First-principles data

clean (-111)-oriented slab of monoclinic HfO2, reaction Hf(Me2amd)2* + H(Me2amd)(g) → Hf(Me2amd)3* + H* (on O) (Me2amd = N,N'-dimethylacetamidinate) at a top Hf atom (originally bonded to 6 O), surface unit cell of 1.31 nm² by RPBE//r2SCAN+rVV10 (remark: not checked against measurements; a state may be metastable; crowded by its periodic images; the last uptake includes an O atom's return to its site) -> ligand-uptake reaction energy 1.13 eV
ScF3(100) (6-fold coordinated site), reaction Sc(NMe2)2* + F* + Ga(NMe2)3(g) → Sc(NMe2)3* + GaF(NMe2)2(g) at a top Sc atom (originally bonded to 6 F), surface unit cell of 1.62 nm² by rev-vdW-DF2//r2SCAN+rVV10 (remark: not checked against measurements; a state may be metastable) -> ligand-uptake reaction energy 1.34 eV
five-coordinate site of GaF3(01-12), reaction Ga* + F* + H2(g) → GaH* + HF(g) at a top Ga atom (originally bonded to 5 F), surface unit cell of 2.01 nm² by ωB97M-V//r2SCAN+rVV10 (remark: not checked against measurements; a state may be metastable) -> ligand-uptake reaction energy 1.29 eV
pristine rutile GeO2(110), reaction Ge(hfac)* + Hhfac(g) → Ge(hfac)2* + H* (on O) at a top Ge atom (originally bonded to 5 O), surface unit cell of 1.43 nm² by rev-vdW-DF2//r2SCAN+rVV10 (remark: not checked against measurements; a state may be metastable; sensitive to the slab's thickness) -> ligand-uptake reaction energy 0.45 eV
SrF2(111) facet, reaction SrI* + F* + SiI4(g) → SrI2* + SiFI3(g) at a top Sr atom (originally bonded to 7 F), surface unit cell of 1.29 nm² by HSE06-D3(BJ)//r2SCAN+rVV10 (remark: not checked against measurements; a state may be metastable) -> ligand-uptake reaction energy -0.70 eV
CaO (100) surface, no adsorbates, reaction Ca(OCH3)* + CH3OH(g) → Ca(OCH3)2* + H* (on O) at a top Ca atom (originally bonded to 5 O), surface unit cell of 1.37 nm² by HSE06-D3(BJ)//r2SCAN+rVV10 (remark: not checked against measurements) -> ligand-uptake reaction energy -1.23 eV
anatase TiO2(101) after fluorination to 10.3 F nm⁻², reaction TiH* + F* + H2(g) → TiH2* + HF(g) at a top Ti atom (originally bonded to 4 O and 2 F), surface unit cell of 1.16 nm² by rev-vdW-DF2//r2SCAN+rVV10 (remark: not checked against measurements; a state may be metastable) -> ligand-uptake reaction energy 1.64 eV
amorphous ZrF4, reaction Zr(CO)* + CO(g) → Zr(CO)2* at a top Zr atom (originally bonded to 6 F), 1.39 nm² cell by RPBE//r2SCAN+rVV10 (remark: not checked against measurements; one site of one small amorphous model) -> ligand-uptake reaction energy 0.13 eV